Computed values

Crystal	Space group	Theory	Remark	Electron effective mass m* [m0]
C2F2InO6Rb5	Pm	DFT-PBEsol	doubtful	1.10
As3Ga5InSb3	P3m1	DFT-HSE06	doubtful: the gap is so narrow that the bands may be inverted	0.03
Ba2CdO3	Immm	DFT-PBEsol	-	0.35
AsNa4PZn	R3m	DFT-r2SCAN	-	0.21
CdMg3S3Se	Pmm2	DFT-r2SCAN	-	0.25
AuCs3I2	I4/mmm	HISS+SOC	-	0.55
Pt4Si3SnTi4	P-43m	TM	-	0.57
F7LuRbY	Amm2	r2SCAN+D3(BJ)	-	0.57
BiCdCl6Tl	P312	DFT-r2SCAN	doubtful	1.11
AlVO4	Cmcm	DFT (LDA)	-	2.17
ITeY	Pmmn	rVV10	doubtful	0.71
Li2ScSe4Y	P2/m	DFT-PBEsol	doubtful	0.48
Li3NaSe4Zr	P-43m	HLE16	doubtful	2.34
Hf2N2Te	Immm	DFT-PBEsol	doubtful	0.34
ScSbO3	C2/m	DFT-PBEsol	-	0.80
YInSe3	R3c	DFT (LDA)	-	0.21
LuIn2GaO6	P-6m2	DFT-r2SCAN	-	0.24
ordered Mg0.5Hg0.5S	R-3m	vdW-DF-C09	-	0.23
BrClN	P-1	rVV10	doubtful	1.29
AsCa2ClMg2S2	Imm2	DFT (LDA)	-	0.23
Sr4Sb2O	I4mm	DFT (LDA)	-	0.19
LiICl2	R-3m	HSE03	-	1.76
ordered Rb0.6Li0.4I	Immm	r2SCAN+D3(BJ)	-	0.32
Al4As3BP2	R3m	DFT (LDA)	-	0.14
Li3HF2	Immm	DFT-r2SCAN	-	0.84
Mg2S3TeZn2	Amm2	optB86b-vdW	-	0.19
Cs2YLuS4	P-3m1	TM	-	0.48
O4SiTi	P63mc	DFT-r2SCAN	-	2.95
AlBiO2S	P4mm	r2SCAN+D3(BJ)	-	0.40
Mg2PbS3	P-3m1	DFT-HSE06	-	0.39
AgAuBaTe2	Cmme	DFT-r2SCAN	-	0.27
BaBrClH	Pm	DFT-r2SCAN	doubtful	0.60